Ca2Co2O5 in No. 123
functional: OFR2
remark: not the ground state; doubtful
net moment: 0.31 μB/atom

Al3CoNi in P3m1, on the lattice of Al3NiPt
functional: r2SCAN
elastic constant C33: 211.7 GPa
elastic constant C44: 75.20 GPa
Poisson's ratio (Hill average): 0.193
longitudinal speed of sound in a polycrystal: 6.611 km/s
transverse speed of sound in a polycrystal: 4.078 km/s
elastic Debye temperature: 545.7 K